{"compound": "Ca2PdBi2", "space_group": "C2/m", "method": "r2SCAN+rVV10", "electrons per atom (filled shells, Pd 4d)": 9.5, "band centre from the Fermi level (filled shells, Pd 4d) [eV]": -2.96, "electrons per atom (filled shells, Bi 6s)": 1.8, "band centre from the Fermi level (filled shells, Bi 6s) [eV]": -11.12, "electrons per atom (filled shells, Bi 6p)": 4.2, "band centre from the Fermi level (filled shells, Bi 6p) [eV]": -2.62}
{"compound": "hexagonal intermetallic ErRhIn", "space_group": "P-62m", "method": "r2SCAN", "shear modulus [GPa]": 31.3, "Young's modulus [GPa]": 85.9, "Poisson ratio": 0.37, "density [g/cm³]": 10.3, "hydrostatic bulk modulus [GPa]": 110, "universal anisotropy index": 0.61}
{"compound": "β-Lu2Si2O7", "method": "r2SCAN", "hydrostatic bulk modulus [GPa]": 157}
{"compound": "tetragonal NbMo2O6 (niobium molybdenum oxide)", "space_group": "P42nm", "method": "r2SCAN+U", "largest spin moment within a sphere [μB]": 1.68, "mean spin splitting in the top 1 eV of filled states [eV]": 0.062, "mean spin splitting in the bottom 1 eV of empty states [eV]": 0.082, "best other order less best altermagnet [meV per magnetic atom]": 7.1}
{"compound": "La6Ge2AsS3", "space_group": "C2/m", "method": "r2SCAN+rVV10", "band centre from the Fermi level (filled shells, S 3p) [eV]": -4.11}
{"compound": "tetragonal NaLi2TlI4 (sodium lithium thallium iodide)", "space_group": "I-42m", "method": "r2SCAN+rVV10", "electron effective mass [electron masses]": 0.90}
{"compound": "Y4Ni3Pd", "space_group": "Pmm2", "method": "r2SCAN", "mean Bader charge (Y) [e]": 1.53, "mean Bader charge (Ni) [e]": -1.47, "mean Bader charge (Pd) [e]": -1.71}
{"compound": "hexagonal intermetallic CaRu2Ga3", "space_group": "P6/mmm", "method": "r2SCAN", "mean Bader basin volume (Ca) [Å³]": 13.8, "mean Bader basin volume (Ru) [Å³]": 20.2, "mean Bader basin volume (Ga) [Å³]": 16.6}
{"compound": "triclinic C16H14CoN4O2S2", "space_group": "P-1", "method": "r2SCAN+rVV10", "field gradient Vzz (Co) [×10²¹ V/m²]": 11.9, "field gradient's asymmetry (Co)": 0.69, "quadrupole coupling size (Co) [MHz]": 121, "highest NQR line (Co) [MHz]": 24.6, "field gradient Vzz (O) [×10²¹ V/m²]": -18.6, "field gradient's asymmetry (O)": 0.34}
{"compound": "orthorhombic intermetallic ZrV2Mo", "space_group": "Immm", "method": "r2SCAN", "interband ε2 (3 eV)": 21, "interband ε2 (5 eV)": 11}
{"compound": "monoclinic intermetallic Ag2CdIn2", "space_group": "C2/m", "method": "r2SCAN", "electrons per atom (filled shells, In 5p)": 2.4, "band centre from the Fermi level (filled shells, In 5p) [eV]": -3.28}
{"compound": "CaAu5Al", "space_group": "I-4m2", "method": "r2SCAN", "permittivity at 633 nm (ε1)": -9.1, "permittivity at 633 nm (ε2)": 17}